r2SCAN run on C14 TaCr2, (10-11) slab, terminated by half a layer of Cr, with 2 Cr beneath finished: isotropic part of the surface stress tensor (positive for tension) = 3.5 N/m
r2SCAN run on Ti5NbC5 (C2/m), (001) surface, ending in half a plane of Ti over TiC finished: isotropic part of the surface stress tensor (positive for tension) = 0.8 N/m
r²SCAN+rVV10 run on Ag2HgSnSe4 (Pmn21), (010) surface, ending in 2 Se over 2 Ag finished: isotropic part of the surface stress tensor (positive for tension) = 0.3 N/m
r2SCAN run on beta′-AgZn (Pm-3m), (110) surface, ending in AgZn over AgZn finished: isotropic part of the surface stress tensor (positive for tension) = 2.0 N/m
r2SCAN run on tetragonal U4Al7Si5 (I4/mmm), (112) slab, U4Al7Si5-terminated, with U4Al7Si5 beneath finished: isotropic part of the surface stress tensor (positive for tension) = 0.1 N/m
r2SCAN run on orthorhombic dichromium carbide (Pnnm), (101) slab, Cr-terminated, with C beneath finished: isotropic part of the surface stress tensor (positive for tension) = 1.6 N/m
r2SCAN run on monoclinic V4W4Mo3 (C2/m), (010) slab, V4W4Mo3-terminated, with V4W4Mo3 beneath finished: isotropic part of the surface stress tensor (positive for tension) = 3.9 N/m
r2SCAN run on K2NiF4-type Ba2RuO4, (101) slab, terminated by half a layer of O, with Ba beneath finished: isotropic part of the surface stress tensor (positive for tension) = 1.0 N/m
r2SCAN run on cubic strontium hexaboride (Pm-3m), (100) slab, terminated by half a layer of Sr, with B beneath finished: isotropic part of the surface stress tensor (positive for tension) = -0.6 N/m
r²SCAN+U run on monoclinic NiMnO2F2 (P2/c), (010) slab, terminated by 2 F, with Ni beneath finished: isotropic part of the surface stress tensor (positive for tension) = 0.8 N/m
r2SCAN run on La6NiGa2 (P-62m), (10-10) surface, ending in half a plane of La2Ni over La finished: isotropic part of the surface stress tensor (positive for tension) = 0.6 N/m
r2SCAN run on α-zinc diphosphide, (001) slab, Zn-terminated, with P beneath finished: isotropic part of the surface stress tensor (positive for tension) = -0.2 N/m